DFT results

initially bare α-quartz SiO2(0001), closed by siloxane bridges, then modified (added HCl: 3.5 per nm²), recoil ejection of OH from the surface, kick along the outward normal to the group OH as a whole, which has 1 O-Si bond to the surface and whose O lies 0.72 Å below the highest atom, 1.44 nm² cell at 0 K, one trajectory after a recoil of 6.983 eV by r2SCAN molecular dynamics -> sum of the sphere-projected local magnetic moments on the OH at 6.38 fs 0.00 Bohr magnetons, sum of the sphere-projected local magnetic moments on the OH at 14.39 fs 0.00 Bohr magnetons, sum of the sphere-projected local magnetic moments on the OH at 24.89 fs 0.51 Bohr magnetons, sum of the sphere-projected local magnetic moments on the OH at 41.39 fs 0.67 Bohr magnetons, sum of the sphere-projected local magnetic moments on the OH at 62.39 fs 0.70 Bohr magnetons
hydroxylated monoclinic HfO2(-111), with 2.3 terminal OH and 2.3 bridging OH per nm², recoil ejection of OH from the surface, kick along the outward normal to the group OH as a whole, which has 2 O-Hf bonds to the surface and whose O lies 1.22 Å below the highest atom, 1.31 nm² cell at 0 K, one trajectory after a recoil of 8.009 eV by r2SCAN molecular dynamics -> sum of the sphere-projected local magnetic moments on the OH at 5.77 fs 0.00 Bohr magnetons, sum of the sphere-projected local magnetic moments on the OH at 12.19 fs 0.00 Bohr magnetons, sum of the sphere-projected local magnetic moments on the OH at 19.66 fs 0.00 Bohr magnetons, sum of the sphere-projected local magnetic moments on the OH at 28.43 fs 0.00 Bohr magnetons, sum of the sphere-projected local magnetic moments on the OH at 38.65 fs 0.36 Bohr magnetons, sum of the sphere-projected local magnetic moments on the OH at 50.05 fs 0.44 Bohr magnetons